Computed values

monoclinic InGaZnO4 (P2/m), Ga–Zn defect pair (Ga_Zn–Zn_Ga), Ga and Zn ordered in rows, charge +1, spin 1/2, about C1 symmetry, nucleus: Ga with 5 O at 1.88 to 2.01 Å, 1.95 Å from the atom with the most spin
functional: hybrid DFT (HSE06)
remark: the isotropic part lacks core polarization
⁶⁹Ga A-tensor eigenvalue of least magnitude: -66.9 MHz
⁶⁹Ga principal hyperfine coupling constant (second largest in magnitude): -69.2 MHz
⁶⁹Ga principal hyperfine coupling constant (largest in magnitude): -71.5 MHz

wurtzite GaN, As atom occupying a Ga lattice site (As_Ga), charge +1, spin 1/2, about C3v symmetry, nucleus: Ga with 4 N at 1.95 Å, 3.03 Å from the atom with the most spin
functional: hybrid DFT (HSE06)
remark: this charge is never the stable one; the isotropic part lacks core polarization
⁶⁹Ga A-tensor eigenvalue of least magnitude: -9.29 MHz
⁶⁹Ga principal hyperfine coupling constant (second largest in magnitude): -11.0 MHz
⁶⁹Ga principal hyperfine coupling constant (largest in magnitude): -11.0 MHz

monoclinic Ga2O3, C–H defect pair (C_O–H_i), charge 0, spin 1/2, on the O site with 3 Ga at a mean 1.91 Å, about Cs symmetry, nucleus: Ga with 4 O at 1.83 to 1.87 Å, 3.51 Å from the atom with the most spin, mean of 2 alike
functional: hybrid DFT (HSE06)
remark: this charge is never the stable one; the isotropic part lacks core polarization
⁶⁹Ga A-tensor eigenvalue of least magnitude: -7.03 MHz
⁶⁹Ga principal hyperfine coupling constant (second largest in magnitude): -7.89 MHz
⁶⁹Ga principal hyperfine coupling constant (largest in magnitude): -7.95 MHz